DFT results

| Crystal | Case | Method | Remark | ΔG‡ at 25 °C (maximum rise in G from the reactants or any prior minimum) [kJ/mol] | log10 of the Eyring rate constant per bond (s⁻¹) at 25 °C and 1 M etchant |
|---|---|---|---|---|---|
| Si-O bond breaking by H3PO4 in the water-solvated Si(CH3)(OH)2-OSiH3 cluster model of a low-permittivity organosilicate | no additional explicit waters, 1 M etchant, direct pathway without adduct formation | ωB97M-V/C-PCM//B3LYP-D4 | this method missed its lab check | 97.1 | -4.2 |
| silicon–chlorine bond cleavage by H3PO4 in aqueous media on a halogen-etched silicon surface modeled as a Si(SiH3)3–Cl cluster | 3 added explicit waters, c(etchant) = 1 mol/L, along the associative path | PBE0-D3(BJ)/SMD//B3LYP-D4 | this method missed its lab check; rough, as its top isn't a saddle | 49.1 | 4.2 |